A substitutional N impurity at the Te site (N_{Te}) in Cd1 Mg3 Te4 [No. 215] (ordered alloy) was studied in DD-RSH-CAM, where its distance from the N atom to its nearest neighbour, Mg (charge -1) equals 2.03 Å and its displacement of the N atom from the lattice site (charge -1) equals 0.08 Å.